Relaxed structures from a DFT study of Au on Si's site at the perfect screw dislocation in Si (Fd-3m)

They can include metastable forms and reference structures, such as a clean host or a free molecule. Learned potentials proposed many of the starting structures, and made any amorphous part.

The defect in the dipole's cell (AuSi575, charge -1), relaxed in r2SCAN:
576
Lattice="20.3435 -18.8596 1.9249 19.8426 18.8596 -1.9245 0 0 15.3992" pbc="T T T"
Si 28.891 9.815 -0.96
Si 13.283 8.96 -0.688
Si 26.659 9.063 -0.744
Si 13.282 6.605 -0.624
Si 15.499 9.776 -0.552
Si 24.407 13.011 -0.577
Si 17.764 5.878 -0.462
Si 24.446 5.917 -0.542
Si 19.983 6.684 -0.454
Si 19.97 9.042 -0.494
Si 22.193 9.846 -0.538
Si 15.492 12.137 -0.521
Si 22.183 12.205 -0.484
Si 17.712 12.937 -0.443
Si 17.796 3.523 -0.323
Si 17.684 15.293 -0.313
Si 19.898 16.106 -0.29
Si 13.575 -0.453 0.048
Si 15.741 0.363 -0.031
Si 39.043 0.387 0.008
Si 19.836 18.457 -0.044
Si 5.589 0.439 0.082
Si 24.655 -3.507 0.395
Si 13.507 -2.811 0.358
Si 28.812 0.516 0.354
Si 5.484 2.783 0.359
Si 34.523 3.478 0.394
Si 26.878 -2.705 0.532
Si 32.309 2.655 0.525
Si 11.32 -3.701 0.643
Si 7.717 3.503 0.61
Si 11.307 -6.02 0.717
Si 7.711 5.877 0.706
Si 29.151 -6.685 0.844
Si 30.014 6.679 0.846
Si 29.148 -9.046 0.924
Si 30.021 9.036 0.921
Si 9.054 -6.686 1.042
Si 9.928 9.005 0.975
Si 9.927 6.643 1.053
Si 31.371 -5.936 1.201
Si 27.756 3.68 1.226
Si 27.764 6.001 1.161
Si 12.165 9.742 1.201
Si 25.546 9.849 1.228
Si 31.358 -3.573 1.294
Si 14.413 5.84 1.347
Si 25.542 12.214 1.296
Si 6.758 -2.665 1.379
Si 12.209 2.674 1.351
Si 16.633 6.647 1.439
Si 23.328 6.704 1.394
Si 16.622 9.006 1.391
Si 23.318 9.063 1.367
Si 18.843 9.809 1.432
Si 14.377 12.908 1.402
Si 4.537 -3.486 1.501
Si 33.577 -2.807 1.544
Si 25.572 2.789 1.52
Si 14.431 3.483 1.493
Si 21.107 5.903 1.476
Si 18.829 12.165 1.478
Si 21.048 12.97 1.465
Si 10.289 -0.549 1.605
Si 18.922 2.736 1.635
Si 21.133 3.546 1.607
Si 21.014 15.324 1.609
Si 25.512 0.428 1.832
Si 33.509 -0.459 1.854
Si 23.345 -0.382 1.916
Si 2.186 0.415 1.908
Si 12.411 0.352 1.885
Si 18.999 0.385 1.897
Si 35.718 0.359 1.932
Si 16.791 -0.43 1.951
Si 6.67 -0.341 2.03
Si 19.151 -16.121 2.18
Si 21.363 -15.307 2.202
Si 21.285 -3.539 2.208
Si 16.837 -2.783 2.184
Si 21.347 -12.951 2.333
Si 19.093 -6.698 2.338
Si 21.312 -5.894 2.348
Si 14.624 -3.586 2.289
Si 23.496 -2.725 2.252
Si 35.657 2.706 2.267
Si 4.357 3.571 2.285
Si 16.883 -12.215 2.374
Si 23.566 -12.15 2.409
Si 16.878 -9.858 2.423
Si 23.568 -9.792 2.441
Si 19.1 -9.055 2.381
Si 14.634 -5.941 2.419
Si 14.661 -13.019 2.465
Si 25.795 -6.631 2.515
Si 10.155 -2.773 2.511
Si 12.414 -9.085 2.622
Si 25.788 -8.987 2.58
Si 12.418 -6.737 2.63
Si 28.043 -3.5 2.577
Si 31.153 3.491 2.559
Si 28.033 -5.869 2.703
Si 8.813 2.862 2.657
Si 31.151 5.855 2.696
Si 28.79 0.572 2.841
Si 8.707 0.557 2.932
Si 28.892 9.836 2.898
Si 7.933 -5.865 3.033
Si 11.062 5.84 3.045
Si 32.513 -6.772 3.12
Si 28.904 2.881 3.078
Si 26.658 6.729 3.14
Si 26.659 9.083 3.135
Si 7.944 -3.497 3.154
Si 30.253 -2.784 3.219
Si 11.064 3.476 3.183
Si 13.288 6.623 3.235
Si 13.28 8.982 3.173
Si 24.439 5.933 3.319
Si 15.502 9.78 3.304
Si 22.191 9.839 3.308
Si 15.49 12.139 3.342
Si 24.404 12.999 3.261
Si 24.457 3.577 3.441
Si 17.76 5.87 3.387
Si 19.98 6.677 3.393
Si 19.969 9.034 3.354
Si 22.182 12.197 3.361
Si 17.709 12.941 3.414
Si 34.704 -3.595 3.459
Si 3.383 -2.718 3.485
Si 15.572 2.697 3.476
Si 17.788 3.513 3.525
Si 36.915 -2.787 3.561
Si 22.247 2.769 3.556
Si 17.676 15.298 3.554
Si 19.89 16.107 3.572
Si 26.761 -0.341 3.72
Si 3.228 -0.378 3.825
Si 36.88 -0.433 3.804
Si 15.621 0.355 3.832
Si 22.29 0.419 3.824
Si 39.081 0.383 3.847
Si 19.816 18.456 3.847
Si 13.392 -0.458 3.933
Si 20.104 -0.401 3.855
Si 5.398 0.433 3.902
Si 32.507 0.359 3.875
Si 22.489 -16.095 4.101
Si 18.03 -15.343 4.141
Si 17.956 -3.568 4.125
Si 20.167 -2.754 4.102
Si 30.391 -0.557 4.117
Si 24.639 -3.489 4.24
Si 13.496 -2.802 4.209
Si 5.469 2.791 4.211
Si 18.008 -12.986 4.277
Si 24.687 -12.935 4.336
Si 20.228 -12.18 4.268
Si 20.223 -9.822 4.308
Si 15.758 -6.723 4.331
Si 22.442 -6.659 4.299
Si 17.976 -5.923 4.256
Si 34.52 3.491 4.251
Si 13.539 -12.237 4.435
Si 15.759 -9.08 4.364
Si 22.445 -9.019 4.351
Si 24.664 -5.852 4.395
Si 26.858 -2.671 4.356
Si 32.299 2.686 4.391
Si 26.91 -12.156 4.508
Si 13.54 -9.884 4.5
Si 26.912 -9.801 4.521
Si 11.261 -3.522 4.458
Si 7.656 3.679 4.495
Si 11.267 -5.896 4.554
Si 7.67 5.997 4.57
Si 29.147 -6.693 4.693
Si 30.019 6.662 4.684
Si 29.141 -9.051 4.768
Si 9.929 9.014 4.823
Si 30.02 9.024 4.762
Si 9.05 -6.662 4.901
Si 9.923 6.658 4.896
Si 31.399 -6.029 5.021
Si 27.795 5.912 5.019
Si 31.4 -3.708 5.096
Si 27.798 3.547 5.1
Si 12.158 9.767 5.069
Si 25.529 9.879 5.082
Si 6.767 -2.696 5.199
Si 12.218 2.646 5.229
Si 14.413 5.827 5.198
Si 23.318 6.714 5.249
Si 16.625 9 5.242
Si 23.311 9.071 5.219
Si 25.528 12.231 5.152
Si 4.544 -3.503 5.338
Si 14.44 3.465 5.349
Si 21.101 5.909 5.329
Si 16.634 6.64 5.291
Si 18.848 9.806 5.281
Si 18.837 12.164 5.326
Si 14.367 12.92 5.263
Si 21.058 12.971 5.314
Si 33.584 -2.814 5.389
Si 25.579 2.79 5.368
Si 8.689 0.528 5.454
Si 18.917 2.738 5.485
Si 21.128 3.553 5.461
Si 21.03 15.328 5.455
Si 33.651 -0.454 5.718
Si 6.567 -0.373 5.734
Si 18.989 0.387 5.738
Si 25.668 0.441 5.651
Si 16.796 -0.432 5.763
Si 23.453 -0.372 5.754
Si 2.183 0.411 5.815
Si 35.817 0.359 5.782
Si 12.307 0.322 5.878
Si 19.162 -16.125 6.028
Si 21.374 -15.316 6.05
Si 16.834 -2.783 6.028
Si 14.622 -3.591 6.135
Si 21.292 -3.53 6.061
Si 23.505 -2.716 6.11
Si 35.671 2.703 6.108
Si 4.353 3.568 6.142
Si 21.353 -12.96 6.182
Si 16.883 -12.21 6.225
Si 19.101 -9.05 6.233
Si 19.096 -6.693 6.191
Si 21.315 -5.887 6.2
Si 14.662 -13.011 6.323
Si 23.572 -12.158 6.259
Si 16.879 -9.852 6.275
Si 23.566 -9.802 6.29
Si 14.636 -5.945 6.261
Si 12.409 -9.083 6.443
Si 25.793 -9.022 6.423
Si 12.411 -6.726 6.431
Si 25.786 -6.659 6.358
Si 28.001 -3.508 6.397
Si 8.822 2.75 6.363
Si 31.127 3.491 6.427
Si 28.01 -5.876 6.545
Si 10.164 -2.881 6.505
Si 31.137 5.86 6.548
Si 30.362 -0.59 6.609
Si 28.89 9.824 6.74
Si 10.27 -0.576 6.781
Si 7.916 -5.857 6.892
Si 30.243 -2.893 6.934
Si 11.043 5.841 6.888
Si 32.495 -6.739 7.009
Si 7.914 -3.494 7.033
Si 28.904 2.79 7.023
Si 11.032 3.474 7.005
Si 26.653 6.739 6.951
Si 13.281 8.964 7.015
Si 26.655 9.085 6.962
Si 13.28 6.608 7.077
Si 24.409 13.01 7.126
Si 17.767 5.877 7.241
Si 24.442 5.935 7.161
Si 19.985 6.684 7.249
Si 19.973 9.041 7.208
Si 15.5 9.775 7.151
Si 22.194 9.846 7.163
Si 15.492 12.135 7.187
Si 22.185 12.204 7.217
Si 34.674 -3.582 7.331
Si 3.406 -2.722 7.327
Si 15.588 2.704 7.335
Si 24.463 3.581 7.291
Si 17.712 12.936 7.26
Si 36.891 -2.782 7.426
Si 22.254 2.77 7.402
Si 17.799 3.523 7.381
Si 17.684 15.292 7.395
Si 19.898 16.104 7.413
Si 32.368 0.318 7.585
Si 3.365 -0.378 7.685
Si 20.112 -0.397 7.697
Si 26.651 -0.386 7.676
Si 36.829 -0.434 7.713
Si 15.744 0.363 7.674
Si 22.327 0.418 7.654
Si 39.029 0.381 7.726
Si 19.835 18.456 7.664
Si 13.577 -0.452 7.75
Si 5.591 0.438 7.783
Si 28.759 0.555 7.84
Si 22.483 -16.095 7.965
Si 18.037 -15.339 7.986
Si 17.955 -3.56 7.975
Si 20.17 -2.749 7.954
Si 18.012 -12.985 8.124
Si 20.23 -12.181 8.114
Si 22.438 -6.667 8.148
Si 17.973 -5.917 8.107
Si 24.64 -3.512 8.091
Si 13.509 -2.81 8.059
Si 5.484 2.783 8.06
Si 34.519 3.475 8.086
Si 24.687 -12.936 8.196
Si 20.223 -9.825 8.156
Si 15.755 -9.077 8.215
Si 22.443 -9.024 8.199
Si 15.753 -6.719 8.183
Si 24.659 -5.872 8.243
Si 26.855 -2.715 8.232
Si 32.301 2.653 8.208
Si 13.526 -12.222 8.285
Si 13.527 -9.858 8.347
Si 11.322 -3.698 8.343
Si 7.717 3.505 8.309
Si 26.903 -12.138 8.405
Si 26.905 -9.788 8.399
Si 11.308 -6.016 8.417
Si 7.711 5.879 8.405
Si 29.14 -6.689 8.534
Si 30.019 6.686 8.536
Si 29.143 -9.049 8.617
Si 30.024 9.041 8.615
Si 9.055 -6.679 8.741
Si 9.925 9.011 8.673
Si 9.926 6.648 8.751
Si 31.349 -5.904 8.877
Si 27.771 3.695 8.921
Si 27.771 6.014 8.857
Si 12.157 9.766 8.894
Si 25.547 9.852 8.939
Si 31.296 -3.536 9
Si 14.411 5.843 9.047
Si 25.543 12.216 9.001
Si 6.759 -2.664 9.079
Si 12.208 2.676 9.05
Si 16.633 6.647 9.14
Si 23.329 6.71 9.1
Si 16.622 9.004 9.091
Si 23.319 9.067 9.071
Si 18.844 9.808 9.132
Si 14.364 12.923 9.097
Si 4.54 -3.487 9.202
Si 25.59 2.808 9.215
Si 14.43 3.485 9.193
Si 21.11 5.905 9.18
Si 18.831 12.164 9.178
Si 21.05 12.969 9.166
Si 33.526 -2.787 9.256
Si 10.288 -0.549 9.304
Si 18.926 2.737 9.338
Si 21.139 3.548 9.314
Si 21.018 15.323 9.308
Si 23.412 -0.37 9.637
Si 33.363 -0.441 9.589
Si 2.185 0.413 9.611
Si 12.409 0.353 9.584
Si 19.004 0.387 9.608
Si 35.626 0.354 9.646
Si 25.596 0.46 9.559
Si 16.795 -0.43 9.657
Si 6.673 -0.341 9.729
Si 19.147 -16.126 9.884
Si 21.359 -15.313 9.904
Si 21.3 -3.53 9.912
Si 16.841 -2.782 9.887
Si 21.341 -12.959 10.034
Si 19.098 -6.695 10.039
Si 14.627 -3.585 9.989
Si 23.517 -2.718 9.965
Si 35.64 2.705 9.967
Si 4.357 3.57 9.986
Si 16.881 -12.216 10.072
Si 23.558 -12.161 10.109
Si 16.879 -9.857 10.123
Si 23.557 -9.807 10.141
Si 19.101 -9.053 10.081
Si 14.636 -5.939 10.119
Si 21.319 -5.888 10.051
Si 14.658 -13.02 10.161
Si 25.772 -6.663 10.214
Si 10.155 -2.772 10.211
Si 31.163 3.507 10.247
Si 12.417 -9.082 10.32
Si 25.773 -9.01 10.281
Si 12.42 -6.735 10.328
Si 27.998 -3.575 10.252
Si 28.943 0.537 10.273
Si 28 -5.913 10.394
Si 8.814 2.865 10.357
Si 31.155 5.865 10.385
Si 8.709 0.559 10.632
Si 28.895 9.831 10.598
Si 7.934 -5.865 10.735
Si 28.933 2.825 10.735
Si 11.06 5.846 10.744
Si 32.493 -6.741 10.81
Si 26.672 6.71 10.849
Si 26.666 9.07 10.84
Si 7.945 -3.496 10.854
Si 30.136 -2.775 10.89
Si 11.063 3.48 10.883
Si 13.284 6.634 10.93
Si 13.274 8.996 10.867
Si 24.447 5.93 11.021
Si 15.499 9.785 10.999
Si 22.191 9.839 11.011
Si 15.485 12.143 11.031
Si 24.405 12.999 10.965
Si 24.473 3.576 11.143
Si 17.759 5.87 11.087
Si 19.98 6.678 11.094
Si 19.969 9.035 11.054
Si 22.183 12.196 11.063
Si 17.706 12.944 11.109
Si 34.682 -3.577 11.157
Si 3.387 -2.719 11.184
Si 15.57 2.698 11.174
Si 17.787 3.514 11.224
Si 17.678 15.301 11.243
Si 36.9 -2.782 11.258
Si 22.262 2.768 11.258
Si 19.891 16.109 11.266
Si 26.931 -0.367 11.423
Si 3.235 -0.379 11.524
Si 36.845 -0.428 11.495
Si 15.615 0.356 11.53
Si 22.324 0.417 11.532
Si 39.058 0.385 11.54
Si 19.818 18.459 11.532
Si 13.388 -0.459 11.631
Si 20.127 -0.4 11.557
Si 5.402 0.434 11.601
Si 32.334 0.451 11.641
Si 22.489 -16.096 11.803
Si 18.018 -15.347 11.84
Si 17.963 -3.565 11.826
Si 20.176 -2.752 11.805
Si 24.673 -3.485 11.946
Si 13.494 -2.803 11.908
Si 5.471 2.792 11.911
Si 34.525 3.52 11.945
Si 18.002 -12.988 11.977
Si 24.686 -12.936 12.036
Si 20.223 -12.181 11.968
Si 20.223 -9.822 12.009
Si 15.761 -6.721 12.031
Si 22.449 -6.657 12.001
Si 17.981 -5.92 11.957
Au 30.164 -0.528 12.015
Si 13.543 -12.231 12.131
Si 15.762 -9.076 12.063
Si 22.446 -9.018 12.051
Si 24.673 -5.852 12.098
Si 26.91 -2.689 12.065
Si 32.297 2.753 12.109
Si 26.91 -12.158 12.209
Si 13.543 -9.88 12.198
Si 26.911 -9.804 12.222
Si 11.261 -3.524 12.158
Si 7.657 3.68 12.197
Si 11.267 -5.898 12.254
Si 7.671 5.998 12.272
Si 29.144 -6.693 12.391
Si 30.024 6.649 12.385
Si 29.14 -9.049 12.468
Si 9.93 9.019 12.523
Si 30.021 9.014 12.462
Si 9.051 -6.666 12.601
Si 9.924 6.662 12.597
Si 31.389 -6.002 12.719
Si 27.817 5.852 12.714
Si 31.357 -3.673 12.766
Si 27.84 3.465 12.801
Si 12.158 9.774 12.769
Si 25.532 9.871 12.783
Si 6.768 -2.697 12.899
Si 12.217 2.646 12.927
Si 14.41 5.831 12.893
Si 23.32 6.708 12.949
Si 16.622 9.003 12.938
Si 23.313 9.066 12.921
Si 25.529 12.225 12.853
Si 4.545 -3.503 13.039
Si 14.437 3.468 13.045
Si 21.101 5.907 13.028
Si 16.632 6.643 12.988
Si 18.845 9.808 12.979
Si 18.834 12.166 13.021
Si 14.367 12.924 12.951
Si 21.056 12.973 13.012
Si 33.546 -2.79 13.073
Si 25.601 2.769 13.061
Si 8.69 0.528 13.154
Si 18.916 2.738 13.181
Si 21.129 3.551 13.156
Si 21.029 15.33 13.151
Si 25.757 0.424 13.333
Si 6.569 -0.373 13.434
Si 23.512 -0.377 13.45
Si 33.586 -0.424 13.403
Si 18.984 0.385 13.427
Si 16.792 -0.433 13.456
Si 2.185 0.414 13.507
Si 35.778 0.365 13.466
Si 12.305 0.322 13.577
Si 19.154 -16.124 13.727
Si 21.369 -15.316 13.748
Si 16.832 -2.784 13.725
Si 14.62 -3.592 13.834
Si 21.305 -3.527 13.762
Si 23.524 -2.719 13.809
Si 35.661 2.708 13.804
Si 4.354 3.571 13.841
Si 21.351 -12.96 13.881
Si 16.888 -12.197 13.926
Si 19.105 -9.043 13.934
Si 19.102 -6.688 13.892
Si 21.322 -5.883 13.901
Si 14.669 -12.99 14.024
Si 23.571 -12.157 13.958
Si 16.885 -9.843 13.975
Si 23.568 -9.801 13.99
Si 14.635 -5.947 13.96
Si 12.408 -9.087 14.143
Si 25.796 -9.021 14.125
Si 12.41 -6.73 14.13
Si 25.797 -6.659 14.061
Si 28.032 -3.517 14.108
Si 8.823 2.75 14.063
Si 10.164 -2.883 14.205
Si 31.123 3.495 14.151
Si 28.023 -5.878 14.254
Si 31.136 5.86 14.261
Si 10.27 -0.578 14.481
Si 30.41 -0.595 14.499
Si 7.916 -5.861 14.593
Si 11.044 5.84 14.587
Si 26.662 6.71 14.639
Si 32.494 -6.732 14.7
Si 7.914 -3.496 14.733
Si 30.268 -2.898 14.674
Si 11.032 3.474 14.705
Si 28.924 2.725 14.771
Si 34.679 -3.576 14.994
Si 3.405 -2.72 15.025
Si 15.586 2.705 15.031
Si 24.466 3.559 14.981
Si 36.896 -2.779 15.112
Si 22.25 2.763 15.095
Si 32.412 0.321 15.347
Si 22.316 0.409 15.322
Si 3.362 -0.377 15.38
Si 20.102 -0.402 15.379
Si 26.695 -0.379 15.407
Si 36.848 -0.428 15.377
Si 20.165 -2.752 15.647
Si 22.484 -16.093 15.662
Si 18.031 -15.338 15.685
Si 17.951 -3.562 15.671
Si 18.011 -12.982 15.824
Si 20.23 -12.179 15.813
Si 22.444 -6.664 15.849
Si 17.971 -5.918 15.805
Si 24.689 -12.934 15.895
Si 20.226 -9.823 15.856
Si 15.755 -9.076 15.915
Si 22.447 -9.021 15.899
Si 15.751 -6.72 15.883
Si 24.667 -5.866 15.942
Si 13.527 -12.222 15.99
Si 13.526 -9.859 16.049
Si 26.905 -12.136 16.107
Si 26.911 -9.786 16.1
